DFT results

Al(iPr-amd)(C2H5) adsorbed on Al/Cu-terminated η2-CuAl(001) (axes b < c < a), iPr-amd: N,N'-diisopropylacetamidinate
functional: rev-vdW-DF2
remark: this method missed its lab check
formation energy relative to Al(s), CH4(g), NH3(g) and H2(g): 5.12 eV